DFT results

| crystal | theory | remark | result |
|---|---|---|---|
| the reaction NH3* + Cl* → NH2* + HCl* on Ni/Si-terminated NiSi(010) (axes b < a < c) | harmonic transition-state theory on RPBE//rev-vdW-DF2 | a lower minimum lies just before the saddle | log10 of the forward rate constant in site⁻¹ s⁻¹ at 200 °C and unit coverages 2.3; log10 of the forward rate constant in site⁻¹ s⁻¹ at 300 °C and unit coverages 4.4; log10 of the forward rate constant in site⁻¹ s⁻¹ at 400 °C and unit coverages 5.9 |
| loss of one H atom from adsorbed RuHCl(CO)3 to the surface, forming RuCl(CO)3* and H*, on Al-terminated RuAl(100) | harmonic transition-state theory on rev-vdW-DF2 | this method missed its lab check on barriers; the barrier may be too low, as DFT didn't follow the whole path | decadic logarithm of the forward rate coefficient in s⁻¹ at 200 °C 6.5; decadic logarithm of the forward rate coefficient in s⁻¹ at 300 °C 7.6; decadic logarithm of the forward rate coefficient in s⁻¹ at 400 °C 8.4; lg(k_rev/s⁻¹) at 300 °C, site-normalised, unit coverages 7.0 |
| dissociation of adsorbed Ir(CH2CHCH2)2 into adsorbed Ir(CH2CHCH2)(CH2CHCH) and H on Ir(111) | harmonic transition-state theory on optB88-vdW//rev-vdW-DF2 | the same calculation in rev-vdW-DF2 missed its lab check on barriers; the barrier may be far too high, as the path may not begin at the reactant's lowest pose | decadic logarithm of the forward rate coefficient in s⁻¹ at 200 °C 6.1; decadic logarithm of the forward rate coefficient in s⁻¹ at 300 °C 7.3; decadic logarithm of the forward rate coefficient in s⁻¹ at 400 °C 8.2; lg(k_rev/s⁻¹) at 300 °C, site-normalised, unit coverages 3.8 |
| reaction N2H4* + O* → NH2NH* + OH* on the Ru(10-11) surface | harmonic transition-state theory on r²SCAN+rVV10//rev-vdW-DF2 | the same calculation in rev-vdW-DF2 missed its lab check on barriers; the barrier may be too low, as DFT didn't follow the whole path | log10 of the forward rate constant in site⁻¹ s⁻¹ at 200 °C and unit coverages 7.6; log10 of the forward rate constant in site⁻¹ s⁻¹ at 300 °C and unit coverages 8.5; log10 of the forward rate constant in site⁻¹ s⁻¹ at 400 °C and unit coverages 9.1; lg(k_rev/s⁻¹) at 300 °C, site-normalised, unit coverages 5.0 |